DFT results

PBEsol predicts that the (11-20) face of AgAl in R-3m (t$_{film}$ = 8.8 Å) has a surface energy σ of 1.1 J m-2.
LDA predicts that the (1 1 0) face of rutile HfO$_2$ (t$_{film}$ = 13.5 Å) has a surface energy σ of 1.3 J m-2.
PBE gives the (11-20) surface of ZnSnN2 in R3m (6.8 Å film) a surface energy σ of 1.1 J m-2.
PBEsol predicts that the (11-20) face of Ga$_3$AlAs$_4$ in P3m1 (t$_{film}$ = 10.0 Å) has a surface energy σ of 0.6 J m-2.
PET-MAD-S 1.6 (machine-learned potential) gives the (010) surface of NaBiS2 in Fdd2 (8.7 Å film) a surface energy σ of 0.3 J m-2.
PBEsol gives the (0 1 0) face of W$_3$GeSi$_5$ in Cm (t$_{film}$ = 9.1 Å) a surface energy σ of 2.4 J m-2.
PBE predicts that the (1 1 0) face of CSi$_2$ in Imma (t$_{film}$ = 7.6 Å) (remark: doubtful: it includes the strain energy of another functional's geometry) has a surface energy σ of 1.2 J m-2.
PBE predicts that the (1 1 0) face of MnNiAlSi in F-43m (t$_{film}$ = 8.0 Å) has a surface energy σ of 1.2 J m-2.
PBE gives the (1 0 0) face of Ni$_2$GeSi in Pmn2$_1$ (t$_{film}$ = 5.0 Å) (remark: doubtful: it includes the strain energy of another functional's geometry) a surface energy σ of 1.6 J m-2.
PET-MAD-S 1.6 (machine-learned potential) predicts that the (001) surface of rock-salt InN in Fm-3m (4.6 Å film) has a surface energy σ of 0.9 J m-2.
PBEsol gives the (0 0 1) face of ZrSi$_2$ in Cmcm (t$_{film}$ = 9.1 Å) a surface energy σ of 1.7 J m-2.
MACE-MPA-0 (machine-learned potential) gives the (11-20) face of SrZn$_2$AsSb in P3m1 (t$_{film}$ = 8.7 Å) a surface energy σ of 0.5 J m-2.